monoclinic C1 N2 S3 Y6 (C2/m, no. 12) / r2SCAN / real permittivity ε′ at 633 nm 3.1 / ε″(633 nm) 1.9
orthorhombic Ga9 Ho3 Pt2 (Immm, no. 71) / r2SCAN / free-carrier plasma energy without interband screening 4.11 eV / lowest of the three principal unscreened plasma energies 2.82 eV / first (lowest) plasmon energy 14.91 eV / solar absorptivity of the opaque material 42 % / visible transmittance T_vis at a film thickness of 10 nm 18 % / hyperbolic bandwidth 0.01 eV
YAu2Ga (P63/mmc) / r2SCAN / n(Y 4d) per atom summed over filled states 2.1 / occupied Y 4d band center relative to the Fermi level -3.12 eV / n(Au 5d) per atom summed over filled states 9.6 / occupied Au 5d band center relative to the Fermi level -5.27 eV / n(Ga 4s) per atom summed over filled states 1.3 / occupied Ga 4s band center relative to the Fermi level -6.79 eV
orthorhombic Au2 P2 Sn1 (Cmcm, no. 63) / r2SCAN / shortest P–P distance 2.19 Å / first-neighbor distance r(Au–P) 2.33 Å / first-neighbor distance r(Au–Sn) 2.83 Å
monoclinic Au5 Pt3 (P2/m, no. 10) / r2SCAN / imaginary part of the interband dielectric function at 0.5 eV 58 / imaginary part of the interband dielectric function at 0.75 eV 38 / imaginary part of the interband dielectric function at 1 eV 32 / imaginary part of the interband dielectric function at 1.25 eV 25 / imaginary part of the interband dielectric function at 1.5 eV 20 / imaginary part of the interband dielectric function at 2 eV 15
tetragonal C1 La5 Te4 (I4, no. 79) / r²SCAN+rVV10 / average interband ε₂ between 800 and 2500 nm 5.7
monoclinic C16H6O8Zn2 (C2/c, no. 15) / r²SCAN+rVV10 / E_hull 199 meV per atom / crystal binding energy relative to isolated atoms 5.64 eV atom⁻¹ / density 2.08 g/cm3
hexagonal Fe1 Hf6 In2 (P-62m, no. 189) / r2SCAN / G 54.2 GPa / Young's modulus (Y) 140 GPa / Poisson's ratio σ 0.29 / density 12 g/cm3 / B 113 GPa / universal anisotropy 0.43
monoclinic Cl4 Cs1 (P21/c, no. 14) / r²SCAN+rVV10 shifted to the HSE06 gap / zero-frequency electronic refractive index 1.97 / ε∞ 3.88 / RI at 589 nm 2.08 / long-wavelength refractive-index anisotropy 0.614 / birefringence at a wavelength of 589 nm 0.750 / Vd 11
orthorhombic Br5 Mn1 Na1 Tl2 (Cmc21, no. 36) / r²SCAN+U+rVV10 / highest spin moment in any atom-centred sphere 4.58 μB / average spin splitting in the highest 1 eV of occupied states 0.007 eV / average spin splitting within 1 eV above the conduction band minimum 0.011 eV / energy difference E_non-AM − EAM between the most stable non-altermagnetic and altermagnetic orders -0.1 meV per magnetic atom
trigonal Bi2 Sn2 Te5 (P-3m1, no. 164) / r²SCAN+rVV10 / bare plasma frequency ωpl 0.70 eV / RMS Fermi velocity 4.22 ×10⁵ m/s / resistivity–mean free path product (ρλ) 462 ×10⁻¹⁶ Ω m² / ωp,min 0.44 eV / highest plasma frequency ωp in any direction 0.79 eV / resistivity–mean free path product along the best axis 365 ×10⁻¹⁶ Ω m²
Ca2TaMoO6 (C2/m) / r²SCAN+U / C46 -20.8 GPa